Calculated properties

Formula; Space group; System; Theory; Work function [eV]
Zn₃AsTe₂ (100) surface; Cmc2₁, #36; -; DFT-r2SCAN; 5.6
Pd2Al5; I4/mmm; (105) surface; DFT-PBEsol; 4.5
Mo₃P (110) surface; I-42m, #121; -; r2SCAN+rVV10; 4.2
V₂MoRu (111) surface; Fm-3m, #225; -; r2SCAN+rVV10; 3.9
MnCoC (11-1) surface; P2₁/c, #14; -; DFT-r2SCAN; 4.1
BaMgC (001) surface; P4/nmm, #129; -; DFT-r2SCAN; 2.2
V₃WRe₅Al (102) surface; I4/mmm, #139; -; DFT-r2SCAN; 4.6
Ta₈CuAu₃ (113) surface; P4/mmm, #123; -; DFT-r2SCAN; 4.4
Pt₄AlGe₂Si (100) surface; P2₁, #4; -; DFT-r2SCAN; 4.9
Ti2GaN; P63/mmc; (10-12) surface; DFT-r2SCAN; 3.6
Ca₉W₂O₉ (001) surface; P4/nmm, #129; -; DFT-r2SCAN; 1.0
Zr₄MoC₅ (310) surface; I4/m, #87; -; DFT-r2SCAN; 3.6
CsSc₃Te₄ (0001) surface; R-3m, #166; -; DFT-r2SCAN; 1.7
Cr₃Nb₉S₁₆ (0001) surface; P-3m1, #164; -; DFT-r2SCAN; 3.9
GaTh₂N₂ (001) surface; P4/nmm, #129; -; DFT (LDA); 4.7
Ti2V2Mn3Co; R-3m; (01-18) surface; DFT-r2SCAN; 4.5